When the Σ41 (540)[001] symmetric tilt grain boundary in fcc Cu is calculated with r2SCAN + Landauer transport (remark: this method missed its lab check; a lower structure may exist; may depend on the cell's size), the specific resistance is 0.0577 fΩ m², the mean electron reflection probability is 6.32 % and the Landauer conductance per area is 1.096 ×10¹⁵ S/m².

We ran r2SCAN + Landauer transport on the Σ3 [1-10] asymmetric tilt grain boundary joining (552) and (112) grain faces in CsCl-type NiAl (remark: this method missed its lab check on pure metals' clean boundaries; a lower structure may exist) and found that its specific resistance is 0.734 fΩ m², its mean electron reflection probability (incident from the (552) grain) is 43.7 %, its mean electron reflection probability (incident from the (112) grain) is 43.3 % and its Landauer conductance per area is 0.5928 ×10¹⁵ S/m².

When the Σ25 (534)[11-2] symmetric tilt grain boundary in fcc Al is calculated with r2SCAN + Landauer transport (remark: this method missed its lab check), the specific resistance is 0.376 fΩ m², the mean electron reflection probability is 34.4 % and the Landauer conductance per area is 0.9145 ×10¹⁵ S/m².

We ran PBEsol + Landauer transport on the C54 TiSi2(001)/TiSi2(001) interface with 11.9 Cl atoms/nm² (close-packed rows parallel across the stack, lowermost layer listed first, axes a, b, c in order of increasing length) (remark: the same calculation in r2SCAN missed its lab check on sharp joins of pure metals; an idealized interface; a lower structure may exist) and found that its specific resistance is 65.1 fΩ m², its mean electron reflection probability is 97.2 % and its Landauer conductance per area is 0.01493 ×10¹⁵ S/m².

When an asymmetric Σ3 (774)/(558) grain boundary with a [1-10] tilt axis in bcc Ta is calculated with r2SCAN + Landauer transport (remark: this method missed its lab check; may depend on the cell's size; may not be converged), the specific resistance is 1.08 fΩ m², the mean electron reflection probability is 65.1 % and the Landauer conductance per area is 0.6006 ×10¹⁵ S/m².

When the Σ53 (6-41)[11-2] symmetric tilt grain boundary in fcc Rh is calculated with r2SCAN + Landauer transport (remark: this method missed its lab check), the specific resistance is 0.344 fΩ m², the mean electron reflection probability is 44.5 % and the Landauer conductance per area is 1.294 ×10¹⁵ S/m².

When the (42-61) twin boundary in WC-type WC is calculated with PBEsol + Landauer transport (remark: the same calculation in r2SCAN missed its lab check on pure metals' clean boundaries; a lower structure may exist), the specific resistance is 7.71 fΩ m², the mean electron reflection probability is 70.0 % and the Landauer conductance per area is 0.09077 ×10¹⁵ S/m².

We ran PBEsol + Landauer transport on the Ta-terminated rock-salt TaN(111) / bcc Mo(110) junction (listed from the bottom up, matched at 5:6 surface cells, strained by up to 0.7%, each crystal's close-packed rows turned from the last one's by 19°) (remark: the same calculation in r2SCAN missed its lab check on sharp joins of pure metals; an idealized interface) and found that its specific resistance is 1.34 fΩ m², its mean electron reflection probability (incident from the lower TaN) is 71.1 %, its mean electron reflection probability (incident from the upper Mo) is 59.8 % and its Landauer conductance per area is 0.4871 ×10¹⁵ S/m².

We ran PBEsol + Landauer transport on the (102)[010] symmetric tilt grain boundary in C11b WSi2 (remark: the same calculation in r2SCAN missed its lab check on pure metals' clean boundaries; a lower structure may exist; sensitive to the cell, as the crystal has few channels) and found that its specific resistance is 9.03 fΩ m², its mean electron reflection probability is 60.2 % and its Landauer conductance per area is 0.06667 ×10¹⁵ S/m².

We ran PBEsol with spin–orbit coupling + Landauer transport on the interface formed by joining the bcc tungsten (110) and C40 VSi2 (0001) surfaces (stacking from bottom to top, 10:4 coincidence cell, strain ≤ 0.5%, close-packed rows rotated by 4° from one crystal to the next) (remark: the same calculation in r2SCAN missed its lab check on sharp joins of pure metals; an idealized interface) and found that its specific resistance is 3.49 fΩ m², its mean electron reflection probability (incident from the lower W) is 74.8 %, its mean electron reflection probability (incident from the upper VSi2) is 56.9 % and its Landauer conductance per area is 0.1886 ×10¹⁵ S/m².

We ran PBEsol with spin–orbit coupling + Landauer transport on the Σ89 (994)[1-10] symmetric tilt grain boundary in bcc W (remark: the same calculation in r2SCAN missed its lab check) and found that its specific resistance is 1.47 fΩ m², its mean electron reflection probability is 53.3 % and its Landauer conductance per area is 0.3633 ×10¹⁵ S/m².

We ran r2SCAN + Landauer transport on the bcc Mo(110) / L12 Ni3Si(111) junction (stacking from bottom to top, 12:4 coincidence cell, strain ≤ 2.5%, close-packed rows rotated by 7° from one crystal to the next) (remark: this method missed its lab check on sharp joins of pure metals; an idealized interface; it has moments that may be an artifact) and found that its specific resistance is 5.16 fΩ m², its mean electron reflection probability (incident from the lower Mo) is 88.1 %, its mean electron reflection probability (incident from the upper Ni3Si) is 54.7 % and its Landauer conductance per area is 0.1385 ×10¹⁵ S/m².

We ran PBEsol with spin–orbit coupling + Landauer transport on a junction of two fcc Ir(111) electrodes with 6.9 H atoms per nm² between them (written bottom/top, close-packed rows ∥, the two leads aligned with each other) (remark: the same calculation in r2SCAN missed its lab check on sharp joins of pure metals; an idealized interface) and found that its specific resistance is 0.153 fΩ m², its mean electron reflection probability is 21.7 % and its Landauer conductance per area is 1.417 ×10¹⁵ S/m².

When the bcc Mo(110) / MnP-type PtSi(010) junction (stacking from bottom to top, 14:3 coincidence cell, strain ≤ 2.1%, close-packed rows rotated by 6° from one crystal to the next) is calculated with r2SCAN + Landauer transport (remark: this method missed its lab check on sharp joins of pure metals; an idealized interface), the specific resistance is 2.43 fΩ m², the mean electron reflection probability (incident from the lower Mo) is 78.4 %, the mean electron reflection probability (incident from the upper PtSi) is 41.7 % and the Landauer conductance per area is 0.2466 ×10¹⁵ S/m².

When the Rh/Re/Rh via interface, fcc Rh(111) on both sides, with 4 atomic planes of hcp Re(0001) (bottom layer first, strain ≤ 1.7%, close-packed directions parallel, both leads aligned) is calculated with LAK + Landauer transport (remark: the same calculation in r2SCAN missed its lab check on sharp joins of pure metals; an idealized interface; a lower structure may exist), the specific resistance is 1.42 fΩ m², the mean electron reflection probability is 75.9 % and the Landauer conductance per area is 0.5339 ×10¹⁵ S/m².

When the FCC Rh (111)/C40 TaSi2 (0001) heterostructure (bottom layer first, 3 lower to 1 upper surface cells, strain at most 1.3%, close-packed rows parallel) is calculated with LAK + Landauer transport (remark: the same calculation in r2SCAN missed its lab check on sharp joins of pure metals; an idealized interface), the specific resistance is 2.38 fΩ m², the mean electron reflection probability (incident from the lower Rh) is 88.9 %, the mean electron reflection probability (incident from the upper TaSi2) is 27.9 % and the Landauer conductance per area is 0.2453 ×10¹⁵ S/m².

When the Cu/Ru/Cu via interface, fcc Cu(111) on both sides, with 2 atomic planes of hcp Ru(0001) (listed from the bottom up, coherent, strained by up to 6.5%, close-packed rows parallel, the two leads aligned) is calculated with r2SCAN + Landauer transport (remark: this method missed its lab check on sharp joins of pure metals; an idealized interface; a layer is distorted or partly rebuilt), the specific resistance is 0.854 fΩ m², the mean electron reflection probability is 48.8 % and the Landauer conductance per area is 0.5720 ×10¹⁵ S/m².

We ran PBEsol + Landauer transport on the bcc Mo(110)/fcc Cu(111) interface with 28.4 O atoms/nm² (stacking from bottom to top, 11:14 coincidence cell, strain ≤ 1.7%, close-packed rows rotated by 4° from one crystal to the next) (remark: the same calculation in r2SCAN missed its lab check on sharp joins of pure metals; an idealized interface; its magnetic state is unsure) and found that its specific resistance is 4.63 fΩ m², its mean electron reflection probability (incident from the lower Mo) is 84.8 %, its mean electron reflection probability (incident from the upper Cu) is 83.7 % and its Landauer conductance per area is 0.1819 ×10¹⁵ S/m².

We ran PBEsol + Landauer transport on the bcc W(110) / 4 atomic planes of bcc Ta(110) / fcc Cu(111) junction (layers given from bottom to top, coincidence supercell of 7:7:9 surface cells, strain ≤ 3.8%, close-packed directions rotated by 0° then 6° from one crystal to the next) (remark: the same calculation in r2SCAN missed its lab check on sharp joins of pure metals; an idealized interface) and found that its specific resistance is 3.30 fΩ m², its mean electron reflection probability (incident from the lower W) is 73.4 %, its mean electron reflection probability (incident from the upper Cu) is 79.2 % and its Landauer conductance per area is 0.2315 ×10¹⁵ S/m².

We ran PBEsol + Landauer transport on the asymmetric 33.6° grain boundary (-2 -13 5)/(-3 -3 2) (Σ33) in L12 Al3Sc (remark: the same calculation in r2SCAN missed its lab check on pure metals' clean boundaries; a lower structure may exist; a form of nearly equal energy has another resistance) and found that its specific resistance is 1.90 fΩ m², its mean electron reflection probability (incident from the (-2 -13 5) grain) is 52.9 %, its mean electron reflection probability (incident from the (-3 -3 2) grain) is 50.8 % and its Landauer conductance per area is 0.2729 ×10¹⁵ S/m².

We ran r2SCAN + Landauer transport on the Si-terminated fluorite CoSi2(111) / 3 atomic planes of Ta-terminated rock-salt TaN(111) / Si-terminated fluorite CoSi2(111) junction (stacking sequence from the bottom, 9:13:9 surface-cell match, coherency strain at most 0.4%, relative azimuthal rotation of close-packed rows between neighbours 14° then 14°, untwinned leads of identical orientation) (remark: this method missed its lab check on sharp joins of pure metals; an idealized interface) and found that its specific resistance is 2.77 fΩ m², its mean electron reflection probability is 69.6 % and its Landauer conductance per area is 0.2511 ×10¹⁵ S/m².

When the C54 TiSi2(001) / rock-salt TiN(001) junction (listed from the bottom up, matched at 7:15 surface cells, strained by up to 1.5%, each crystal's close-packed rows turned from the last one's by 2°, with a the shortest axis and c the longest) is calculated with r2SCAN + Landauer transport (remark: this method missed its lab check on sharp joins of pure metals; an idealized interface; a lower structure may exist), the specific resistance is 2.09 fΩ m², the mean electron reflection probability (incident from the lower TiSi2) is 46.0 %, the mean electron reflection probability (incident from the upper TiN) is 74.4 % and the Landauer conductance per area is 0.2877 ×10¹⁵ S/m².

We ran PBEsol + Landauer transport on the CsCl-type IrAl(110)/7.9 N atoms per nm²/CsCl-type IrAl(110) junction (bottom-to-top order, close-packed directions parallel) (remark: the same calculation in r2SCAN missed its lab check on sharp joins of pure metals; an idealized interface; a lower structure may exist) and found that its specific resistance is 7.09 fΩ m², its mean electron reflection probability is 69.7 % and its Landauer conductance per area is 0.09819 ×10¹⁵ S/m².

We ran PBEsol + Landauer transport on the Si-terminated fluorite CoSi2(111) homojunction at an interfacial N coverage of 8.2 atoms nm⁻² (sequence given from the bottom, parallel close-packed rows, twinned leads) (remark: the same calculation in r2SCAN missed its lab check on sharp joins of pure metals; an idealized interface; may not be converged; a lower structure may exist) and found that its specific resistance is 6.07 fΩ m², its mean electron reflection probability is 83.5 % and its Landauer conductance per area is 0.1376 ×10¹⁵ S/m².

We ran LDA + Landauer transport on the Σ3 (112)[1-10] symmetric tilt grain boundary (coherent twin) in bcc V (remark: the same calculation in r2SCAN missed its lab check; its magnetic state is unsure; may not be converged) and found that its specific resistance is 0.281 fΩ m², its mean electron reflection probability is 38.1 % and its Landauer conductance per area is 1.356 ×10¹⁵ S/m².

When the asymmetric 50° (-3 0 1)/(-5 -1 8) GB in C11b-MoSi2 is calculated with r2SCAN + Landauer transport (remark: this method missed its lab check on pure metals' clean boundaries; sensitive to the cell, as the crystal has few channels; a form of nearly equal energy has another resistance), the specific resistance is 53.9 fΩ m², the mean electron reflection probability (incident from the (-3 0 1) grain) is 85.8 %, the mean electron reflection probability (incident from the (-5 -1 8) grain) is 87.9 % and the Landauer conductance per area is 0.01611 ×10¹⁵ S/m².

We ran PBEsol with spin–orbit coupling + Landauer transport on the fcc Ir(111) / D513 Ni2Al3(11-20) junction (stacking from bottom to top, 11:2 coincidence cell, strain ≤ 2.6%, close-packed rows rotated by 2° from one crystal to the next) (remark: the same calculation in r2SCAN missed its lab check on sharp joins of pure metals; an idealized interface) and found that its specific resistance is 1.44 fΩ m², its mean electron reflection probability (incident from the lower Ir) is 79.0 %, its mean electron reflection probability (incident from the upper Ni2Al3) is 33.0 % and its Landauer conductance per area is 0.3892 ×10¹⁵ S/m².

When the (31-44) twin boundary in WC-type TaN is calculated with r2SCAN + Landauer transport (remark: this method missed its lab check on pure metals' clean boundaries; a lower structure may exist; sensitive to the cell, as the crystal has few channels), the specific resistance is 120 fΩ m², the mean electron reflection probability is 78.2 % and the Landauer conductance per area is 0.006521 ×10¹⁵ S/m².

When the Ti-terminated rock-salt TiN(111)/fcc Ir(111) interface (stacking from bottom to top, 13:16 coincidence cell, strain ≤ 0.4%, close-packed rows rotated by 14° from one crystal to the next) is calculated with LAK + Landauer transport (remark: the same calculation in r2SCAN missed its lab check on sharp joins of pure metals; an idealized interface), the specific resistance is 0.877 fΩ m², the mean electron reflection probability (incident from the lower TiN) is 50.5 %, the mean electron reflection probability (incident from the upper Ir) is 64.6 % and the Landauer conductance per area is 0.6564 ×10¹⁵ S/m².

When the Σ29 (730)[001] symmetric tilt grain boundary in bcc Nb is calculated with PBEsol + Landauer transport (remark: the same calculation in r2SCAN missed its lab check; may depend on the cell's size), the specific resistance is 0.607 fΩ m², the mean electron reflection probability is 54.0 % and the Landauer conductance per area is 0.8888 ×10¹⁵ S/m².

When the fcc Cu(111) / B20 RhSi(001) junction (listed from the bottom up, matched at 15:4 surface cells, strained by up to 2.4%, each crystal's close-packed rows turned from the last one's by 6°) is calculated with LAK + Landauer transport (remark: the same calculation in r2SCAN missed its lab check on sharp joins of pure metals; an idealized interface; sensitive to the cell, as the crystal has few channels), the specific resistance is 15.2 fΩ m², the mean electron reflection probability (incident from the lower Cu) is 95.8 %, the mean electron reflection probability (incident from the upper RhSi) is 47.0 % and the Landauer conductance per area is 0.04691 ×10¹⁵ S/m².

When the bcc Mo(001) / Al-terminated CsCl-type NiAl(001) junction (listed from the bottom up, matched at 4:5 surface cells, strained by up to 0.8%, each crystal's close-packed rows turned from the last one's by 27°) is calculated with PBEsol + Landauer transport (remark: the same calculation in r2SCAN missed its lab check on sharp joins of pure metals; an idealized interface), the specific resistance is 1.82 fΩ m², the mean electron reflection probability (incident from the lower Mo) is 70.7 %, the mean electron reflection probability (incident from the upper NiAl) is 63.3 % and the Landauer conductance per area is 0.3690 ×10¹⁵ S/m².